Within HSE06 on r2SCAN geometries, an O atom (bonded to 2 Ga and 1 Zn at 1.82 to 1.97 Å) (the higher in coupling of 2 such) in a-Ga-Zn-O (cation ratio Ga:Zn = 5:1) (quenched, defect-free, sample ID 4) (remark: such values missed their lab check; a learned potential made the glass) is found to have a C_Q (e²qQ/h) of ¹⁷O of 6.01 MHz.
The recoil ejection of SiH from the surface of initially bare Si(111), with adatoms and rest atoms (2×2), then modified (added H: 2.6 per nm²) (8.937 eV center-of-mass recoil of SiH along the outward normal, with its Si atom 2.86 Å below the highest atom and 3 Si-Si bonds to the substrate, cell area 1.54 nm², T = 0 K, one trajectory) was studied in r2SCAN molecular dynamics, where its sphere-integrated magnetic moment on the SiH fragment after 107.41 fs equals 0.28 μ_B.